Calculated properties

G0W0@ωB97X-D3(BJ)//ωB97X-D3(BJ) run on gaseous HOBr, name: hypobromous acid (remark: not checked against measurements) finished: ionisation energy of occupied level 6, counted from the highest, degenerate levels grouped = 24.7 eV, ionisation energy of occupied level 7, counted from the highest, degenerate levels grouped = 32.5 eV
G0W0@ωB97X-D3(BJ)//ωB97X-D3(BJ) run on gaseous BEt, name: ethylboron (remark: not checked against measurements) finished: ionisation energy of occupied level 6, counted from the highest, degenerate levels grouped = 21.5 eV, ionisation energy of occupied level 7, counted from the highest, degenerate levels grouped = 25.0 eV